DFT results

Crystal & Case & Theory & Remark & Result \\
\hline
WH⁻ → H⁻ + W (gas phase) & - & ωB97M-V//ωB97X-D3(BJ) & not checked against measurements; includes a large, rough spin-orbit shift; a ground state's spin is unsure & energy of dissociation at 0 K 3.10 eV \\
β-Si3N4(0001) with 6.0 NH2 and 6.0 NH per nm² & etch step (*N)2SiF2 + Cl2(g) → (*N)SiClF2 + *NCl (Cl2 breaking the Si-N back bond; once the site has reacted with 1 HF; the site also has a dative bond to *NH2), 1.50 nm² cell & HSE06-D3(BJ)//r2SCAN+rVV10 & not checked against measurements & adsorption energy of the unreacted molecule (negative = exothermic) -0.42 eV; ΔE$_{rxn}$ (separated reactants → product) 0.70 eV \\